DFT results

MgCdB2O5 (Pc) by r2SCANh => magnetic moment 0.00 μB per atom
orthorhombic rubidium tetrafluorobromate(III) (Amm2) by r2SCAN => magnetic moment 0.00 μB per atom